| crystal | space group | case | functional | remark | substitutional energy [eV] |
|---|---|---|---|---|---|
| tetragonal Pb3O4 | P4_2/mbc | Cr(Pb) defect (6-fold site), 1 out of 12 | DFT (LDA) | doubtful: it includes the strain energy of another functional's geometry | -2.04 |
| tetragonal SrLaRh5As2 | P4/mmm | Ce(La) defect, 1 out of 4 | DFT-r2SCAN | - | -0.90 |
| orthorhombic Zr3GeO8 | Fmm2 | P(O) defect (3-fold site), 1 out of 16 | DFT-PBEsol | - | 7.88 |
| monoclinic ordered NbAs0.5P0.5 | C2 | Ti(Nb) defect (site 3 of 5), 1 out of 16 | TM | doubtful: it includes the strain energy of another functional's geometry | 0.06 |
| orthorhombic CrPd6Zn | Pmmm | Ni(Pd) defect (next to 2 Cr, 8 Pd and 2 Zn), 1 out of 24 | BEEF-vdW | doubtful: it includes the strain energy of another functional's geometry | 0.33 |
| monoclinic TiNi3Si8 | C2/m | Sb(Si) defect (site 2 of 4), 1 out of 24 | DFT (LDA) | doubtful: it includes the strain energy of another functional's geometry | 2.07 |
| Hf4Ru7Ge6 | Im-3m | Y substituting for Hf, 1 in 8 | DFT-r2SCAN | - | -0.01 |
| NbCrN | P4/nmm | Co substituting for Cr, 1 in 8 | DFT-r2SCAN | doubtful | 0.15 |
| tetragonal Mg4Pd3In | P4/mmm | Ag(Mg) defect, 1 out of 16 | DFT-r2SCAN | - | 0.69 |
| cubic ScN | - | Rh(Sc) defect, 1 out of 27 | MACE-MPA-0 (machine-learned potential) | - | 5.31 |
| monoclinic GeSb4S7 | P2_1/m | P(S) defect (site 6 of 7), 1 out of 28 | vdW-DF2 | - | 1.82 |
| chalcopyrite CdSnAs2 | I-42d | Fe substituting for Cd, 1 in 8 | PET-OMat-S (machine-learned potential) | - | 1.13 |
| α-PbO2-type SnO2 | Pbcn | P(O) defect, 1 out of 16 | MACE-MPA-0+D3(BJ) (machine-learned potential) | - | 6.00 |
| Sc2GeTe | R-3m | Sb substituting for Te, 1 in 7 | r2SCAN+D3(BJ) | - | 1.19 |
| Sc5Pd4Si6 | C2/m | Ti substituting for Sc (12-fold site), 1 in 10 | r2SCAN+D3(BJ) | - | 0.64 |
| monoclinic Sc6SiS5 | C2/m | Ge(Si) defect, 1 out of 4 | DFT-HSE06 | doubtful: it includes the strain energy of another functional's geometry | -0.16 |
| tetragonal HfPt9Zn2 | P4/mmm | Au(Pt) defect (site 3 of 4), 1 out of 18 | PET-OMat-S (machine-learned potential) | - | 0.27 |
| Ti5Sn3 | P63/mcm | Cd substituting for Sn, 1 in 12 | DFT-r2SCAN | - | 1.41 |
| monoclinic MgPb3S4 | C2/m | Sb(Mg) defect, 1 out of 6 | DFT-r2SCAN | doubtful | 3.33 |
| tetragonal Ba4AgIn | P4/mmm | Pb(Ag) defect, 1 out of 4 | PBEsol+D3(BJ) | doubtful: it includes the strain energy of another functional's geometry | -1.27 |
| 312 MAX phase Zr3C2Sn | - | Mo(Zr) defect (3-fold site), 1 out of 18 | MS-PBEl | doubtful: it includes the strain energy of another functional's geometry | 2.20 |
| Zr3Ti3SiAs2 | P31m | Bi substituting for As, 1 in 6 | DFT (LDA) | doubtful: it includes the strain energy of another functional's geometry | 2.44 |
| trigonal Sn4AsTe7 | P-3m1 | Br(Te) defect (site 4 of 4), 1 out of 21 | rVV10 | - | -1.18 |
| triclinic Y6Sb2As3Te | P-1 | Mn(Sb) defect, 1 out of 6 | DFT-PBEsol | - | 4.79 |